DFT results

monoclinic SnHgSe2 (space group Cm), nanosheet, 2 layers / PBE+D3 / computed bandgap: 0.86 eV